Calculated properties

We ran r2SCAN meta-GGA on ReS2Se2Sn (space group P3m1) and found that its density of states within about 0.2 eV of the Fermi level is 0.405 states/eV per atom, its spin polarisation near the Fermi level is -6.76 % and its largest spin moment on one atom is 2.034 μB.

We ran DFT (PBEsol) on LaCu3Pt2 (space group P6/mmm) (+1.6% uniaxial strain along [1-100], other dimensions held) and found that its density of states within about 0.2 eV of the Fermi level is 0.282 states/eV per atom, its energy relative to the unstrained cell is 2.453 meV/atom and its uniaxial stress, positive in tension is 3.238 GPa.

When AgAu2In2 (space group P3m1) (P = 4 GPa) is calculated with r2SCAN+rVV10 (remark: doubtful), the density of states within about 0.2 eV of the Fermi level is 0.335 states/eV per atom.

We ran r2SCAN meta-GGA on CMoNZr (space group R3m) and found that its density of states within about 0.2 eV of the Fermi level is 0.368 states/eV per atom and its mean Fermi velocity is 5.014 10⁵ m/s.

When AgSb2Y (space group P4/nmm) is calculated with DFT (PBE), the density of states within about 0.2 eV of the Fermi level is 0.308 states/eV per atom.

We ran DFT-LDA on Ge2NiPd (space group Pmn21) (biaxial ε∥ = -1.5%, (001) plane) and found that its density of states within about 0.2 eV of the Fermi level is 0.281 states/eV per atom, its energy relative to the unstrained cell is 4.508 meV/atom and its mean in-plane stress, positive in tension is -3.264 GPa.

We ran r2SCAN meta-GGA on FeB-type HfSi and found that its density of states within about 0.2 eV of the Fermi level is 0.208 states/eV per atom.

We ran DFT-LDA on NZr (space group P63/mmc) and found that its density of states within about 0.2 eV of the Fermi level is 0.273 states/eV per atom.